orthorhombic BeRbF$_3$ (space group P2$_1$2$_1$2$_1$), (001) surface plane, 18.8 Å film by HSEsol (remark: doubtful: it includes the strain energy of another functional's geometry) => surface energy per unit area 0.1 J m-2
monoclinic AuKBr$_3$ (space group C2/m), (100) surface plane, 16.2 Å film by PET-OMat-S+D3(BJ) (machine-learned potential) => surface energy per unit area 0.2 J m-2
tetragonal PdRh$_2$ (space group I4/mmm), (100) surface plane, 5.4 Å film by SOGGA (remark: doubtful: it includes the strain energy of another functional's geometry) => surface energy per unit area 2.7 J m-2
orthorhombic Pd$_2$Ta (space group Immm), (010) surface plane, 9.6 Å film by rev-vdW-DF2 (remark: doubtful: it includes the strain energy of another functional's geometry) => surface energy per unit area 2.8 J m-2
V4InGaC2 (space group P-6m2), (11-20) surface, 7.4 Å film by HSEsol (remark: doubtful: it includes the strain energy of another functional's geometry) => surface energy per unit area 2.7 J m-2
orthorhombic RbH$_2$OF (space group Pnma), (010) surface plane, 8.3 Å film by PBEsol => surface energy per unit area 0.2 J m-2
tetragonal Al$_4$GaN$_2$P$_3$ (space group I$\bar{4}$m2), (100) surface plane, 3.6 Å film by r²SCAN => surface energy per unit area 0.8 J m-2
tetragonal In$_4$GeS$_3$ (space group I4/mmm), (100) surface plane, 5.6 Å film by HSE06 (remark: doubtful: it includes the strain energy of another functional's geometry) => surface energy per unit area 0.2 J m-2
tetragonal SnCa$_4$P (space group P4/mmm), (101) surface plane, 8.2 Å film by LDA (remark: doubtful: it includes the strain energy of another functional's geometry) => surface energy per unit area 0.6 J m-2
monoclinic FeAgO$_2$ (space group C2/c), (001) surface plane, 9.9 Å film by PBEsol => surface energy per unit area 0.5 J m-2
monoclinic LuH$_2$O$_2$Cl (space group P2$_1$/m), (010) surface plane, 5.2 Å film by PET-MAD-S 1.6 (machine-learned potential) => surface energy per unit area 0.6 J m-2
cubic CoMoTaTi (space group F$\bar{4}$3m), (110) surface plane, 6.5 Å film by PBEsol => surface energy per unit area 2.8 J m-2